Q: What does DFT (LDA) give for Ir7Sn [No. 225]?
A: The cell volume per atom is 14.5 Å³ per atom.

Task: estimate the LAK result for A15 Cr3Ge.
Answer: cell volume per atom 12.1 Å³ per atom

Q: What does PET-MAD-S 1.6+D3(BJ) (machine-learned potential) give for BeCd3Zn6S10 [No. 6]?
A: The E_form is -0.99 eV per atom.

Task: estimate the PET-MAD-S 1.6 (machine-learned potential) result for LaPtAuZn2 [No. 129] (remark: doubtful: it relaxed to a cell whose proportions differ from the given one's by over 8%).
Answer: G_H 15.47 GPa, isotropic Young's modulus in the Voigt–Reuss–Hill (VRH) scheme 44.22 GPa, elastic constant C11 128.7 GPa, elastic constant C12 79.83 GPa, elastic constant C13 101.5 GPa and elastic constant C33 118.0 GPa

Task: estimate the DFT (PBEsol) result for ScIn2Ga2N5 [Immm].
Answer: polycrystalline shear wave velocity 3.609 km s⁻¹ and θ_D from the mean sound velocity 537.9 K

Q: What does MACE-MPA-0 (machine-learned potential) give for Sc2Fe17 [No. 166]?
A: The G_H is 69.28 GPa, the isotropic Young's modulus in the Voigt–Reuss–Hill (VRH) scheme is 169.5 GPa, the elastic constant C11 is 192.0 GPa, the elastic constant C12 is 46.96 GPa, the elastic constant C13 is 59.92 GPa and the elastic constant C33 is 203.7 GPa.

Q: What does mBJ give for GeMg3O4 [No. 166]?
A: The electron effective mass m* is 1.10 m_e.

Q: What does hybrid DFT (HSE06) give for Zn4SSe3 [Pmc21]?
A: The energy relative to the ordered Pmn21 structure is 0.731 meV per atom.

Task: estimate the vdW-DF2 result for InMn2Rh3 [No. 123].
Answer: N(E) within ~0.2 eV of E_F 0.716 states/eV per atom, spin polarisation in the vicinity of the Fermi level 61.85 % and highest spin moment of any atom 3.671 μB

Q: What does hybrid DFT (HSE06) give for ilmenite-type calcium metastannate (-4.5% biaxial strain in the (0001) plane) (remark: doubtful: two programs disagree under PBEsol)?
A: The strain energy is 57.01 meV per atom.

Q: What does hybrid DFT (HSE06) give for Sc2IrNi2Pt [No. 15] (remark: doubtful: it includes the strain energy of another functional's geometry)?
A: The energy relative to the ordered C2/m structure is 16.27 meV per atom.

Q: What does PET-MAD-S 1.6 (machine-learned potential) give for Ag3GeF7 [No. 160]?
A: The cell volume per atom is 13.1 Å³ per atom.

Q: What does hybrid DFT (HSE06) give for CuAgCdGeSe2Te2 [No. 1]?
A: The calculated smallest valence-to-conduction band gap at the same k-point is 0.668 eV.

Q: What does DFT (r2SCAN) give for FeNi5 [No. 123] (+1% biaxial strain in the (001) plane)?
A: The net magnetic moment μ is 1.05 μ_B/atom.

Q: What does SevenNet-l3i5 (machine-learned potential) give for ScInPbBr6 [No. 149]?
A: The cell volume per atom is 38.4 Å³ per atom.

Q: What does DFT (LDA) give for C4H7BrClNS2 [No. 9] (at 0.5 GPa)?
A: The calculated smallest valence-to-conduction band gap at the same k-point is 2.268 eV.

Q: What does hybrid DFT (HSE06) give for SbTe3 [Cmcm]?
A: The N(E) within ~0.2 eV of E_F is 0.322 states/eV per atom.

Task: estimate the DFT (LDA) result for Sc3Cu2Cd [No. 123].
Answer: cell volume per atom 17.4 Å³ per atom

Q: What does PET-OMAD-S (machine-learned potential) give for ZrNb2AlC2 [No. 194]?
A: The cell volume per atom is 13.9 Å³ per atom.

Task: estimate the DFT (PBEsol) result for GeSi5 [No. 164] (+2% uniaxial strain along [0001], other dimensions held).
Answer: strain energy 4.628 meV per atom and σ (uniaxial, tension positive) 3.584 GPa

Q: What does rev-vdW-DF2 give for VMo2TaTe8 [P3m1]?
A: The N(E) within ~0.4 eV of E_F is 0.409 states/eV per atom, the spin polarisation in the vicinity of the Fermi level is -6.13 % and the highest spin moment of any atom is 0.843 μB.

Q: What does DFT (r2SCAN) give for Cu3Au-type PtNi3 (-1.5% uniaxial strain along [110])?
A: The N(E) within ~0.2 eV of E_F is 1.187 states/eV per atom, the mean Fermi speed is 2.997 10⁵ m/s, the spin polarisation in the vicinity of the Fermi level is -73.77 %, the highest spin moment of any atom is 0.852 μB, the strain energy is 1.866 meV per atom and the σ (uniaxial, tension positive) is -4.235 GPa.

Task: estimate the DFT (PBEsol) result for akimotoite (magnesium metasilicate) (-3% biaxial strain in the (11-20) plane).
Answer: median optical transition energy 13.26 eV, strain energy 22.57 meV per atom and mean in-plane stress σ_∥ (positive = tensile) -13.89 GPa

Q: What does DFT (r2SCAN) give for KAsHf2O6 [Amm2] (at 9 GPa)?
A: The maximum distance from O to its first-shell neighbors is 2.199 angstrom and the relative volume variation is -5.152 %.